r2SCAN predicts that the cesium silver bromide CsAgBr6 in P-1 has an electronic band gap at the r2SCAN level without SOC of 0.29 eV.

r2SCAN predicts that TlCaO2Cl in P21/m has an electronic band gap at the r2SCAN level without SOC of 2.27 eV.

r2SCAN predicts that the gallium niobium fluoride GaNb2F11 in Ibam has an electronic band gap at the r2SCAN level without SOC of 3.07 eV.

r2SCAN predicts that the sodium calcium beryllium chloride NaCaBeCl5 in C2/c has an electronic band gap at the r2SCAN level without SOC of 6.15 eV.

r2SCAN predicts that C4H2N4S4 in C2/c has an electronic band gap at the r2SCAN level without SOC of 3.45 eV.

r2SCAN gives the cesium rubidium gold sulfide CsRb3Au6S5 in P31m an electronic band gap at the r2SCAN level without SOC of 2.44 eV.

r2SCAN predicts that C12H12N2O2S2 in P-1 has an electronic band gap at the r2SCAN level without SOC of 3.41 eV.

r2SCAN gives SnGeS2 in Pmn21 an electronic band gap at the r2SCAN level without SOC of 1.08 eV.

r2SCAN gives the sodium lithium scandium fluoride Na3Li3Sc2F12 in Ia-3d an electronic band gap at the r2SCAN level without SOC of 7.80 eV.

r2SCAN gives CaScGa intermetallic in Pnma an electronic band gap at the r2SCAN level without SOC of 0.29 eV.

r2SCAN gives In3O3N in R-3m an electronic band gap at the r2SCAN level without SOC of 0.55 eV.

r2SCAN predicts that RbTlPbF6 in P312 has an electronic band gap at the r2SCAN level without SOC of 3.63 eV.

r2SCAN gives C5H6N2O5 in P-1 an electronic band gap at the r2SCAN level without SOC of 2.73 eV.

r2SCAN predicts that C14H16O8S in P21 has an electronic band gap at the r2SCAN level without SOC of 4.20 eV.

r2SCAN gives CdC6O4Cl2·3H2O in C2/c an electronic band gap at the r2SCAN level without SOC of 1.37 eV.

r2SCAN predicts that the cesium scandium oxide CsScO2 in I-42d has an electronic band gap at the r2SCAN level without SOC of 4.49 eV.

r2SCAN gives Ba5Se4S in Immm an electronic band gap at the r2SCAN level without SOC of 2.37 eV.

r2SCAN predicts that TlSn2(PO4)3 in R-3c has an electronic band gap at the r2SCAN level without SOC of 4.14 eV.

r2SCAN gives Cs4InAsCl12 in P4/mmm an electronic band gap at the r2SCAN level without SOC of 0.72 eV.

r2SCAN predicts that Ba2ScVO6 in Fm-3m has an electronic band gap at the r2SCAN level without SOC of 1.67 eV.

r2SCAN predicts that the lanthanum copper oxide LaCuO3 in P21/c has an electronic band gap at the r2SCAN level without SOC of 1.22 eV.

r2SCAN gives K2Pd(CO3)2 in C2/m an electronic band gap at the r2SCAN level without SOC of 1.13 eV.

r2SCAN predicts that YAgOSe in P4/nmm has an electronic band gap at the r2SCAN level without SOC of 1.54 eV.

r2SCAN gives Ba3W2O9 in R-3c an electronic band gap at the r2SCAN level without SOC of 3.93 eV.